DFT results

Compound; Symmetry; System; Method; Result
CCr₂Sc₂Si₂; C2/m, monoclinic; -; PBEsol; volume 14 Å³ per atom
PdPtSTe₃; -; freestanding sheet; rVV10; density of states within about 0.4 eV of the Fermi level 0.518 states/eV per atom